DFT results

r2SCAN+rVV10 predicts that Li/Ga co-doped zinc-blende ZnO (25% Li and 25% Ga, as fractions of cation sites) (zero stress, one Zn24Li12Ga12O48 special quasirandom structure (SQS)) has an effective coordination number around Zn of 3.8, a mean bond distance of Zn to its bonded neighbours of 1.955 angstrom, an effective coordination number around Ga of 3.9, a mean bond distance of Ga to its bonded neighbours of 1.856 angstrom, an effective coordination number around Li of 3.7 and a mean bond distance of Li to its bonded neighbours of 1.932 angstrom.
r2SCAN+rVV10 predicts that cubic rocksalt (B1) ZnO with sodium and yttrium substituting 25% and 25% of the cations, respectively (zero stress, one Zn24Na12Y12O48 special quasirandom structure (SQS)) has an effective coordination number around Zn of 4.8, a mean bond distance of Zn to its bonded neighbours of 2.104 angstrom, an effective coordination number around Y of 5.9, a mean bond distance of Y to its bonded neighbours of 2.254 angstrom, an effective coordination number around Na of 5.6 and a mean bond distance of Na to its bonded neighbours of 2.365 angstrom.
r2SCAN+rVV10 gives Sn-substituted wurtzite ZnO (cation-site fraction 2.08%) with compensating cation vacancies (cation-site fraction 2.08%) (zero stress, one Zn46SnO48 special quasirandom structure (SQS)) an effective coordination number around Zn of 4.0, a mean bond distance of Zn to its bonded neighbours of 1.965 angstrom, an effective coordination number around Sn of 4.9, a mean bond distance of Sn to its bonded neighbours of 2.028 angstrom, an effective coordination number around O of 3.9 and a mean bond distance of O to its bonded neighbours of 1.968 angstrom.